formula & space group & functional & result \\
\hline
C17H18N4S & P-1 & r2SCAN+rVV10 & hole mass (at 15° from [1−1−1]) 7.8 m_e; hole mass (at 30° from [110]) 18 m_e; hole mass (at 6° from [1−11]) 29 m_e \\
SrNiSb & P63/mmc & r2SCAN+rVV10 & elastic constant (C11) 124 GPa; elastic constant (C12) 63.9 GPa; elastic constant (C13) 36.3 GPa; elastic constant (C33) 79.5 GPa; elastic constant (C44) 32.3 GPa \\
Na2Fe(SO4)2·4H2O & P21/c & r2SCAN+U & field gradient Vzz (Na) -0.68 ×10²¹ V/m²; field gradient's asymmetry (Na) 0.34; quadrupole coupling size (Na) 1.72 MHz; highest NQR line (Na) 0.877 MHz; field gradient Vzz (Fe) 19.9 ×10²¹ V/m²; field gradient's asymmetry (Fe) 0.49 \\
bismuth cobalt palladium oxide (Bi$_2$CoPdO$_6$) & P2$_1$/c & r2SCAN+U & shear modulus 53.0 GPa; Young's modulus 136 GPa; Poisson ratio 0.28; density 9.15 g/cm³; hydrostatic bulk modulus 102 GPa; universal anisotropy index 0.51 \\
Ni(O2)2(SO4)2 & P-1 & HSE & sizes of the largest moments within atomic spheres (O) 0.56 μB \\
silver copper nickel oxide (AgCu$_3$Ni$_4$O$_{12}$) & Im$\bar{3}$ & r2SCAN+U & magnetisation 0.13 T; spin polarisation at Fermi level 100 % \\
Ba-Sr-In compound Ba$_2$Sr$_3$In$_4$ & P$\bar{3}$m1 & r²SCAN & nearest neighbours (In–In) 2.95 Å; nearest neighbours (Sr–In) 3.41 Å; nearest neighbours (Ba–In) 3.48 Å \\
Y-Sc-Pd compound YSc$_5$Pd$_4$ & P4/mmm & r²SCAN & states at the Fermi level per eV per atom of its element (Y 4d) 1.31; states at the Fermi level per eV per atom of its element (Sc 3d) 0.80; states at the Fermi level per eV per atom of its element (Pd 4d) 0.18 \\